SbAsF6 [R3m] was studied in r²SCAN+D4, where its density equals 3.84 g/cm3 and its energy relative to the most stable decomposition products equals 23 meV/atom.
MnBe2P2 [I-42d] was studied in r²SCAN+rVV10, where its density equals 3.17 g/cm3 and its cohesive energy per atom equals 4.05 eV/atom.
Within r²SCAN+rVV10, VTcCl6 [P31c] is found to have a density of 3.45 g/cm3, an energy relative to the most stable decomposition products of 22 meV/atom and a cohesive energy per atom of 3.79 eV/atom.
rhombohedral Rb4Fe3Cl12 [R-3m, No. 166] was studied in r²SCAN+U+rVV10, where its density equals 3.16 g/cm3 and its energy relative to the most stable decomposition products equals 0 meV/atom.
Within r²SCAN+rVV10, tetragonal PbFe2Se4 [I4/m, No. 87] is found to have a density of 6.12 g/cm3 and a cohesive energy per atom of 3.77 eV/atom.
Within r²SCAN+U, monoclinic CoPO4·H2O [C2/c, No. 15] is found to have a density of 3.33 g/cm3.
trigonal NiHfS2 [P3m1, No. 156] was studied in r²SCAN, where its density equals 7.48 g/cm3, its energy relative to the most stable decomposition products equals 37 meV/atom and its cohesive energy per atom equals 5.55 eV/atom.
BaMn2N2 [P-3m1] was studied in r²SCAN, where its density equals 6.20 g/cm3, its energy relative to the most stable decomposition products equals 111 meV/atom, its cohesive energy per atom equals 4.18 eV/atom and its Fermi-level density of states equals 0.25 per eV per atom.
Within PBE, InAlF4 [C2221] is found to have a density of 2.53 g/cm3, an energy relative to the most stable decomposition products of 50 meV/atom and a cohesive energy per atom of 4.59 eV/atom.
Within r²SCAN+rVV10, MgI2 [Fd-3m] is found to have a density of 4.50 g/cm3, an energy relative to the most stable decomposition products of -653 meV/atom and a cohesive energy per atom of 2.80 eV/atom. Measurements on MgI2 (P-3m1) find a density of 4.43 g/cm³ (298 K) and a cohesive energy of 2.52 eV per atom (heats of formation).
Within r²SCAN, Ga3Al2As5 [Cm] is found to have a density of 4.64 g/cm3, an energy relative to the most stable decomposition products of 3 meV/atom and a cohesive energy per atom of 3.53 eV/atom.
zero-dimensional perovskite Cs4SnBr6 was studied in r²SCAN+rVV10, where its density equals 4.11 g/cm3, its energy relative to the most stable decomposition products equals -2 meV/atom and its cohesive energy per atom equals 3.15 eV/atom.
Within r²SCAN, tetragonal ThMn2Fe2Si4 [P4mm, No. 99] is found to have a density of 7.59 g/cm3, a cohesive energy per atom of 4.91 eV/atom and a Fermi-level density of states of 0.323 per eV per atom.
Within r²SCAN+U, tetragonal Li2MnI4 [I-42m, No. 121] is found to have a density of 3.70 g/cm3 and an energy relative to the most stable decomposition products of 17 meV/atom.
orthorhombic Cd(OH)2 [Pmn21, No. 31] was studied in r²SCAN+D4, where its density equals 5.01 g/cm3 and its energy relative to the most stable decomposition products equals 23 meV/atom. In experiments on Cd(OH)2 (phase not stated), the density is 4.79 g/cm³ (288 K, listed as trigonal or amorphous).
tetragonal Li4CaEuPb2 [P4/mmm, No. 123] was studied in r²SCAN, where its density equals 5.97 g/cm3, its energy relative to the most stable decomposition products equals 3 meV/atom, its cohesive energy per atom equals 2.54 eV/atom and its Fermi-level density of states equals 0.06 per eV per atom.
tetragonal LiSnTeI [P4/mmm, No. 123] was studied in r²SCAN+rVV10, where its density equals 5.27 g/cm3, its energy relative to the most stable decomposition products equals 27 meV/atom and its cohesive energy per atom equals 3.06 eV/atom.
tetragonal Li5OI3 [P4/mmm, No. 123] was studied in PBE, where its density equals 3.81 g/cm3 and its cohesive energy per atom equals 3.08 eV/atom.
tetragonal UPS [I4mm, No. 107] was studied in r²SCAN, where its density equals 8.18 g/cm3, its energy relative to the most stable decomposition products equals -98 meV/atom, its cohesive energy per atom equals 5.44 eV/atom and its Fermi-level density of states equals 0.46 per eV per atom.
Within r²SCAN+rVV10, tetragonal HeLaOBr [P4/nmm, No. 129] is found to have a density of 4.18 g/cm3, an energy relative to the most stable decomposition products of 46 meV/atom and a cohesive energy per atom of 4.59 eV/atom.
Within r²SCAN+rVV10, Be4OF6 [Pmn21] is found to have a density of 2.54 g/cm3 and a cohesive energy per atom of 5.54 eV/atom.
Within r²SCAN+rVV10, rhombohedral Cs2HgZnF6 [R-3m, No. 166] is found to have a density of 6.08 g/cm3, an energy relative to the most stable decomposition products of 20 meV/atom and a cohesive energy per atom of 3.47 eV/atom.
Within r²SCAN, hexagonal LaCuZn [P63/mmc, No. 194] (without spin polarization) is found to have a density of 6.89 g/cm3, a cohesive energy per atom of 3.38 eV/atom and a Fermi-level density of states of 0.766 per eV per atom.
Within r²SCAN+rVV10, AcBi2O4I [P4/mmm] is found to have a density of 8.69 g/cm3 and a cohesive energy per atom of 4.80 eV/atom.
Within r²SCAN+D3, triclinic CaF2·5H2O [P1, No. 1] is found to have a density of 1.75 g/cm3 and an energy relative to the most stable decomposition products of 38 meV/atom.
Within r²SCAN, trigonal CdTa2O6 [P-31m, No. 162] is found to have a density of 8.25 g/cm3, an energy relative to the most stable decomposition products of 32 meV/atom and a cohesive energy per atom of 6.50 eV/atom.
cubic Hf3Pd4Sn4 [P-43m, No. 215] was studied in r²SCAN, where its density equals 9.46 g/cm3, its energy relative to the most stable decomposition products equals 241 meV/atom, its cohesive energy per atom equals 4.90 eV/atom and its Fermi-level density of states equals 1.20 per eV per atom.
orthorhombic RbMnCl3 [Pnma, No. 62] was studied in r²SCAN+U+rVV10, where its density equals 3.22 g/cm3 and its energy relative to the most stable decomposition products equals -11 meV/atom. Measurements on RbMnCl3 (hexagonal, hexagonal BaTiO3 type, P63/mmc) find a density of 3.1 g/cm³ (immersion).
marcasite-type RuSb2 [Pnnm, No. 58] was studied in r²SCAN, where its density equals 8.87 g/cm3, its energy relative to the most stable decomposition products equals -139 meV/atom and its cohesive energy per atom equals 4.08 eV/atom. Experiment gives it a density of 9.18 g/cm³ (loellingite, 298 K).
CaNi4Sn2 [I4/mcm] was studied in r²SCAN, where its density equals 7.48 g/cm3, its energy relative to the most stable decomposition products equals -21 meV/atom, its cohesive energy per atom equals 4.20 eV/atom and its Fermi-level density of states equals 0.57 per eV per atom.
monoclinic ordered Hg0.5Cd0.5O [C2/m, No. 12] was studied in r²SCAN+rVV10, where its density equals 9.53 g/cm3, its energy relative to the most stable decomposition products equals -13 meV/atom and its cohesive energy per atom equals 2.84 eV/atom.
rhombohedral NaTbSe2 [R-3m, No. 166] was studied in r²SCAN+rVV10, where its density equals 5.59 g/cm3 and its energy relative to the most stable decomposition products equals -142 meV/atom.